Simulation summary

Task: estimate the r²SCAN+rVV10 result for BaCa2Ir (Cmcm).
Answer: reflectance (450 nm) 44 %, reflectance (550 nm) 49 %, reflectance (633 nm) 50 % and reflectance (650 nm) 50 %

Q: What does r²SCAN give for Au3Zn5 (Cmmm)?
A: The reflectance (450 nm) is 74 %, the reflectance (550 nm) is 79 %, the reflectance (633 nm) is 80 % and the reflectance (650 nm) is 81 %.